1. MgCdSi₂As₄ in I-4, Ag atom occupying a Mg lattice site: the study of a defect (r²SCAN, against HSE06's band edges) defect's formation energy in mid-gap, under the growth that favours it 0.40 eV, defect's formation energy in mid-gap on its cheapest site, under the growth that favours it 0.40 eV
2. Lu₆ScIn₅O₁₈ in Cm: r²SCANh formation energy -3.01 eV per atom